{"formula": "monoclinic AgCu2Rh", "sg": "#10", "xc": "DFT-PBEsol", "longitudinal speed of sound in a polycrystal [km/s]": 4.995, "transverse speed of sound in a polycrystal [km/s]": 2.425, "elastic Debye temperature [K]": 341.5}
{"formula": "HfO2", "sg": "P42/nmc", "case": "(100) surface, 8.9 Å film", "xc": "HSE06@PBE", "electron affinity [eV]": 1.36, "experiment": "HfO2 (phase not stated): electron affinity = 2.7 eV"}
{"formula": "tetragonal GeO2", "sg": "#96", "xc": "DFT-PBE", "lattice constant a [Å]": 5.078, "lattice constant c [Å]": 7.313, "density [g/cm³]": 3.685, "mean distance to the nearest neighbour [Å]": 1.779, "shortest distance between two atoms [Å]": 1.779, "experiment": "a = 4.99, c = 7.06 Å (α-cristobalite type); GeO2 (rutile structure, P42/mnm): density = 6.279 g/cm³ (298 K)"}
{"formula": "hcp Pd", "case": "(10-10) slab, thickness t = 14.1 Å", "xc": "MEAM (force field)", "surface energy [J/m²]": 1.44, "experiment": "Pd (fcc, Fm-3m): mean surface energy = 2.1 J/m²"}
{"formula": "rhombohedral GeSb2Te4", "sg": "#160", "xc": "SevenNet-l3i5 (machine-learned potential)", "remark": "doubtful: it includes the strain energy of another functional's geometry", "energy of formation [eV per atom]": -0.12, "experiment": "GeSb2Te4 (layered tetradymite-like, R-3m): formation enthalpy = -79.14 kJ/mol (298 K, silver-saturated, extrapolated from 455-505 K, EMF of galvanic cells)"}
{"formula": "monoclinic GaInPAs", "sg": "#8", "case": "neutral phosphorus antisite on the arsenic site (next to 1 Ga and 3 In), simulation box of 36 atoms", "xc": "DFT-PBE", "computed gap between filled and empty levels [eV]": 0.113}
{"formula": "trigonal Mo2WS4Se2", "sg": "#156", "case": "neutral molybdenum vacancy (next to 6 S), simulation box of 36 atoms", "xc": "rev-vdW-DF2", "remark": "doubtful: the moment doesn't fit the electron count, so bands are partly filled on this k-mesh", "net spin moment of the cell [μB]": 1.742, "largest spin moment on one atom [μB]": 0.248}
{"formula": "orthorhombic Al2NiCo", "sg": "#26", "xc": "DFT-PBEsol", "lattice constant a [Å]": 4.021, "lattice constant b [Å]": 4.924, "lattice constant c [Å]": 4.784, "density [g/cm³]": 6.016, "mean distance to the nearest neighbour [Å]": 2.416, "shortest distance between two atoms [Å]": 2.401}